DFT results

Q: What does r2SCAN+rVV10 give for interstitial Mo in zinc-blende GaSb (F-43m)?
A: The nearest-neighbour Mo–Ga distance, charge state +1 is 2.59 Å and the nearest-neighbour Mo–Ga distance, charge state 0 is 2.60 Å.